Simulation summary

Calculations on a sheet of CrPSe4 [C2/m] (1 layer) with HSE yield an electron affinity (EA) of 4.85 eV.

Calculations on the (100) face of ordered Si0.5Ge0.5 [No. 62] (16.3-Å-thick slab passivated with hydrogen) with r²SCAN yield an electron affinity (EA) of 3.75 eV.

Calculations on the (100) surface of ZrTiO4 [C2] (4.9 Å film) with GGA-PBEsol yield an electron affinity (EA) of 4.04 eV.

Calculations on the (100) face of ordered Sc0.5Al0.5N [No. 12] (19.7 Å thick film) with GGA-PBE yield an electron affinity (EA) of 3.02 eV.

With GGA-PBEsol, we obtain for the (110) face of aluminium antimonide (17.5 Å thick film) an electron affinity (EA) of 4.27 eV. Experiment gives it an electron affinity of 3.65 eV (single crystal, (110) face, photoelectric threshold minus gap).

Calculations on a slab cut parallel to the (100) plane of magnesium difluoride (around 9 Å in thickness) with GGA-PBE yield an electron affinity (EA) of 3.14 eV.

With PBE+D3(BJ), we obtain for the (110) face of cubic boron monoarsenide [No. 216] (6.8 Å thick film) an electron affinity (EA) of 4.80 eV.

Calculations on the (11-20) surface of Mg3SSe2 [P3m1] (8.3 Å film) with DFT-LDA yield an electron affinity (EA) of 3.68 eV.

With HSE06@PBE, we obtain for the (010) face of yttrium aluminum nitride YAl3N4 [No. 8] (4.9 Å thick film) an electron affinity (EA) of 2.54 eV.

Calculations on a two-dimensional crystal of ordered Sb2S1.5Se1.5 [No. 6] (layer count 1) with PBE+D3(BJ) (remark: doubtful) yield an electron affinity (EA) of 4.43 eV.

Calculations on the (100) face of ordered ZnSe0.5S0.5 [No. 31] (7.8 Å thick film) with GGA-PBE yield an electron affinity (EA) of 3.25 eV.

With PBE0@PBE, we obtain for a sheet of BN [P-6m2] (2 layers) (remark: doubtful) an electron affinity (EA) of 0.66 eV. In the lab, BN (cubic, F-43m) shows an electron affinity of -0.3 eV.

With HSE06@PBE, we obtain for the (100) face of gamma-TaNO (12.4 Å thick film) an electron affinity (EA) of 4.04 eV.

With GGA-PBEsol, we obtain for the (110) face of indium(III) antimonide (6.9 Å thick film) an electron affinity (EA) of 4.50 eV. In the lab, the (110) surface of InSb (F-43m) shows an electron affinity of 4.59 eV (single crystal, (110) face, photoelectric threshold minus gap).

With PBE+D3, we obtain for a two-dimensional crystal of Janus SnSSe [No. 156] (layer count 1) (remark: doubtful) an electron affinity (EA) of 5.40 eV.

Calculations on the (100) surface of SiSn [Ama2] (6.3 Å film, hydrogen-capped) with GGA-PBEsol yield an electron affinity (EA) of 3.48 eV.

With HSE, we obtain for a two-dimensional crystal of BiSbSe3 [No. 12] (layer count 1) an electron affinity (EA) of 4.67 eV.

Calculations on a two-dimensional crystal of lead mercury telluride PbHgTe2 [No. 156] (layer count 1) with rev-vdW-DF2 yield an electron affinity (EA) of 4.93 eV.

With revPBE, we obtain for a two-dimensional crystal of MoSTe (remark: doubtful) an electron affinity (EA) of 3.22 eV.

Calculations on a sheet of WTeSe [C2/m] (2 layers) with rev-vdW-DF2 yield an electron affinity (EA) of 3.66 eV.

With GGA-PBEsol, we obtain for a slab cut parallel to the (110) plane of lithium chloride (thickness ≈ 7 Å, Cu substituted for the outermost Li) an electron affinity (EA) of 3.98 eV.

With GGA-PBE, we obtain for the (11-20) face of ordered Hg0.5Zn0.5O [No. 156] (6.8 Å thick film) an electron affinity (EA) of 4.99 eV.

With HSE03, we obtain for the (001) surface of alpha-cristobalite GeO2 [P41212] (7.3 Å film) an electron affinity (EA) of 5.67 eV.

Calculations on the (100) face of anti-Ruddlesden-Popper Ca4P2O (9.0 Å thick film) with GGA-PBE yield an electron affinity (EA) of 2.10 eV.